Computed values

compound  symmetry  case  theory  remark  isotropic hyperfine coupling constant a_iso for ¹¹⁵In [MHz]  ¹¹⁵In dipolar hyperfine coupling T (A∥ = A_iso + 2T) [MHz]
InGaZnO4  P2/m  Li on Zn's site next to a vacancy of O, Ga and Zn ordered in rows, charge 0, spin 1/2, on the O site with 3 In and 1 Zn at a mean 2.12 Å, about Cs symmetry, nucleus: In with 5 O at 2.13 to 2.21 Å, 3.38 Å from the atom with the most spin, mean of 2 alike  PBEsol on HSE06 geometries  this charge is never the stable one; the isotropic part lacks core polarization  913  20.6
cubic indium oxide  -  V_In–Sn_In, charge -1, spin 1/2, on the In site with 6 O at a mean 2.18 Å and the In site with 6 O at a mean 2.19 Å, about C1 symmetry, nucleus: In with 6 O at 2.08 to 2.28 Å, 2.28 Å from the atom with the most spin  PBEsol on HSE06 geometries  this charge is never the stable one; the isotropic part lacks core polarization  -114  -1.14